Calculated properties

Calculations on CaMg5Pt2 (Immm, No. 71) with r²SCAN (remark: metallic, and in good metals electrons carry most of the heat) yield a B/G of 2.26, a longitudinal wave speed cL of 4.05 km/s, a shear wave velocity of 2.14 km/s, a mean sound velocity vm of 2.39 km/s, a Debye temperature θD of 255 K and a minimal lattice thermal conductivity (k_min) of 0.60 W m⁻¹ K⁻¹. Calculations on Ru-99 Moessbauer spectrometry of Ru2HfGa (P4/mmm, No. 123) with r²SCAN yield a Ru Mössbauer isomer shift with respect to ruthenium metal of -0.38 mm/s, a nuclear quadrupole coupling constant of ruthenium of -0.34 mm/s, a zz component of the Ru electric-field-gradient tensor in its principal axis system of -4.35 ×10²¹ V/m² and a η of the EFG at Ru of 0.00. With HSE, we obtain for KLiPuSe3 (Cmcm, No. 63) a computed band-gap energy of 1.03 eV. Calculations on TaNb2VSe8 (R3m, No. 160) with r2SCAN+rVV10 yield a G-modulus of 27.4 GPa, a tensile modulus of 68.3 GPa, a negative ratio of transverse to axial strain of 0.25, a ρ of 6.62 g/cm^3, a bulk modulus of elasticity of 36.2 GPa and an elastic anisotropy index Aᵁ of 3.5. Calculations on Sr3ZnRu2O9 (P-3m1, No. 164) with r²SCAN yield a DOS effective mass md* of the conduction band of 7.4 m_e, an effective density of states for electrons at T = 300 K of 5.1e+20 cm⁻³, a CB1–CB2 separation within the CBM spin channel of 0.14 eV, a hole effective mass mp* of 3.4 m_e, a mdh* of 11 m_e and a Nv at 300 K of 9.5e+20 cm⁻³. With r2SCAN+rVV10, we obtain for Y3SiTe2 (C2/c) an avg. Bader vol. (Y) of 16.7 Å^3, an avg. Bader vol. (Si) of 36.4 Å^3 and an avg. Bader vol. (Te) of 39.9 Å^3. With r²SCAN, we obtain for Sc3BiAsO (P2_1/m, No. 11) an interband ε2 averaged over 800–2500 nm of 9.4. With r²SCAN, we obtain for SrIn2Sn2 (P-3m1, No. 164) a DOS at the Fermi level of 0.19 per eV per atom. Calculations on Zr4InC2 (R-3m, No. 166) with r²SCAN yield a Zr 4d contribution to N(EF) in states per eV per Zr atom of 0.41, an In 5s contribution to N(EF) in states per eV per In atom of 0.026, an In 5p contribution to N(EF) in states per eV per In atom of 0.23 and a C 2p contribution to N(EF) in states per eV per C atom of 0.064. Calculations on InV(BF4)F2 (P1) with r2SCAN+U+rVV10 yield a Nv at 300 K of 3.1e+21 cm⁻³, a splitting between the top valence band and the next same-spin band of 0.17 eV and an energy separation between the spin-up and spin-down valence-band maxima of 1.23 eV. With r²SCAN, we obtain for BaZn3ScGaO7 (P6_3mc, No. 186) a mh* (ab plane) of 2.2 m_e and a hole effective mass along [001] of 37 m_e. With r²SCAN, we obtain for YbAcON (Pca2_1, No. 29) (remark: One compound that might be among its lowest competing phases, YbAc9 (structure by analogy, space group Amm2, with 20 atoms in its primitive cell), went uncalculated, so the energy above the hull may be too low) a hull distance of 111 meV/atom.